Computed values

Crystal & Symmetry & Case & Method & Work function Φ [eV] \\
\hline
RhIrSe$_{3}$ (010) surface & Pca2$_{1}$ & - & r²SCAN+rVV10 & 4.88 \\
RbTi3Bi5 & P6/mmm & (0001) surface & r²SCAN+rVV10 & 2.69 \\
CoNiBe$_{2}$ (102) surface & P4/mmm & spin polarisation off & r2SCAN & 5.03 \\
TiW (111) surface & Cmmm & - & r2SCAN & 4.63 \\
La$_{5}$Ge$_{3}$N (100) surface & P4/ncc & - & PBEsol & 2.24 \\
ZrTe3 & P21/m & (001) surface & r²SCAN+D4 & 4.97 \\
KSr$_{3}$Ta$_{4}$O$_{12}$ (112) surface & P4/mmm & - & r2SCAN & 2.94 \\
ZnTi$_{3}$N$_{2}$ (10$\bar{1}$2) surface & P6$_{3}$/mmc & - & r2SCAN & 3.42 \\
Co$_{2}$Pd$_{3}$ (01$\bar{1}$5) surface & R$\bar{3}$m & - & r2SCAN & 4.94 \\
Pd5GeSb & P4/mmm & (113) surface & r²SCAN+rVV10 & 4.76 \\
Hf$_{3}$CoRh$_{2}$Bi$_{3}$ (010) surface & Imm2 & spin polarisation off & r2SCAN & 3.86 \\
W$_{7}$N (101) surface & I4/m & - & r2SCAN & 4.41 \\